Calculated properties

an extra Y atom in amorphous W50Si20N30, relaxed from the largest voids, mean over sites
functional: RPBE on r2SCAN geometries
remark: the same calculation in r2SCAN missed its lab check; a learned potential made the glass; other atoms move most in some hops; a lower path may be missing; single hops understate the barrier to diffusion
activation energy of the lowest-barrier elementary jump: 2.10 eV

amorphous In-Ga-Zn oxide (In:Ga:Zn = 3:2:1), O atom (neighbours Ga at 1.83 Å (which has 4 O), In at 2.05 Å (5 O), In at 2.14 Å (6 O)), defect-free, quenched sample 1, 1 eV broadening, energy scale calibrated to ZnO's measured peak
functional: LAK with a full core hole on r2SCAN geometries
remark: such values missed their lab check; a learned potential made the glass
leading-edge position of the O K-edge XAS at σ_abs = 0.25 Mb: 531.83 eV
spectral centroid Ec of the oxygen K-edge absorption in the range 528 to 548 eV: 538.32 eV
O K-edge XAS peak position (1st of 3 peaks): 534.5 eV
O K-edge NEXAFS peak energy (2nd peak out of 3): 536.3 eV
photon energy at the 3rd of 3 O K-edge absorption maxima: 541.9 eV

a single Co adatom on two layers of pseudomorphic Ag on Mo(110)
functional: transition-state theory on r2SCAN+rVV10
remark: not checked against measurements; a lower site may have been missed; a lower route may have been missed; probably depends on the cell's size; the added element's arrangement is assumed
single-path hopping rate in the most favourable direction at 25 °C: 8.6e+06 s⁻¹
single-path hopping rate in the most favourable direction at 100 °C: 1.1e+08 s⁻¹
single-path hopping rate in the most favourable direction at 250 °C: 2.2e+09 s⁻¹
single-path hopping rate in the most favourable direction at 400 °C: 1.1e+10 s⁻¹

amorphous In-Ga-Zn-O (In:Ga:Zn = 1:1:4), Zn atom (bonded to 4 O at 1.95 to 1.99 Å), non-defective cell, melt-quench realization 6
functional: HSE06 on r2SCAN geometries
remark: such values missed their lab check; a learned potential made the glass
zinc-67 quadrupolar coupling C_Q: 13.8 MHz